Computed values

- amorphous-phase GeSe2, reaction Se-Se + H2S → Se-SH + H-Se of one molecule with one Se-Se bond, at one 2.36 Å bond picked as typical, with the attacked Se bonded to 1 Ge and 1 Se, and the leaving Se to 1 Se and 1 Ge at an angle of 101° to the bond: transition-state theory on r²SCAN+rVV10 (remark: not checked against measurements; a learned potential made the glass; other bonds change too; the highest of 2 saddles; a higher saddle may lie on the way; no tunnelling or back reaction) log10 of the prefactor in s⁻¹ (including the zero-point term, 25 °C) 12.5, log10 of the rate constant in s⁻¹ (once the molecule is beside the bond, 400 °C) -1.0, log10 of the rate per bond in s⁻¹ (in equilibrium with the gas at 1 bar, 400 °C) -6.1, log10 of the prefactor in s⁻¹ (including the zero-point term, 400 °C) 12.3, log10 of the rate constant in s⁻¹ (once the molecule is beside the bond, 900 °C) 4.6, log10 of the rate per bond in s⁻¹ (in equilibrium with the gas at 1 bar, 900 °C) -1.1
- CdI2-type HfS2, potassium on the hafnium site (K_{Hf}): HSE06 highest stable charge 1 e
- TiN (Fm-3m, #225), ordered substitutional alloy with W occupying 1/8 of the Ti sites, neutral Ti7WN8 cell of symmetry Fm-3m, in tension along [100], other stresses relaxed: PBEsol (remark: not checked against measurements; earlier instabilities weren't tested; the pure host has one before its peak) ideal tensile strength (first peak of the true stress) 35.2 GPa, engineering tensile strain at the peak stress 13.6 %
- N on O's site near the interface of SiO2 on Si(001), interface 2, depth 0.5 Å into a-SiO2, 2 silicon neighbors: HSE06 (remark: one site in one model; one charge is only metastable; includes a wider rearrangement of the stack; this method missed its lab check) transition level above valence band of Si (+1/0) -0.83 eV, transition level below conduction band of Si (+1/0) 1.95 eV, transition level above valence band of amorphous SiO2 (+1/0) 3.03 eV, transition level below conduction band of amorphous SiO2 (+1/0) 4.44 eV
- TS of the ligand exchange ReF6(g) + SiH2I2(g) → ReF5I(g) + SiH2FI(g), S = 1/2 pathway: ωB97X-D3(BJ) magnitude of the imaginary frequency 130 cm-1, total Hirshfeld charge on the first reactant's atoms -0.18 e, net spin population on the first reactant's atoms 1.03
- amorphous InGaZnO_x (In/Ga/Zn molar ratio 3/1/1), O atom (bonded to 2 In and 1 Ga; 3.18 Å from the defect) at interstitial H (charge -1; as a hydroxyl; nearest metals Ga at 2.6 Å, Ga at 2.7 Å, In at 2.7 Å, In at 2.8 Å and In at 3.2 Å): r2SCAN (remark: not checked against measurements; a learned potential made the glass; metals trap two of the electrons, and in HSE06 such forms are almost never as stable as charge +1; without the cell's charged background, about 0.2 eV higher per unit of positive charge; with the core hole its sign may differ) initial-state O 1s binding-energy shift (relative to its element's mean in the defect-free film) -0.09 eV, initial-state O 1s binding-energy shift (relative to the same atom without the defect) 0.03 eV
- GaF3(01-12) + 1 GaF3 unit, reaction Ga(OCH3)2* + F* → GaF(OCH3)2(g) at the added Ga atom (originally bonded to 6 F), 2.01 nm² supercell: ωB97M-V//r²SCAN+rVV10 (remark: not checked against measurements) desorption energy of the etch product 3.95 eV
- rhombohedral LaAlO3, nitrogen–strontium defect pair (N_{O}–Sr_{La}), charge +2, C1 symmetry, local vibrational mode: the highest of 3 found about its light atoms: PBEsol at r²SCAN's lattice (remark: its lab check passed, but had no case like this) harmonic wavenumber 899 cm-1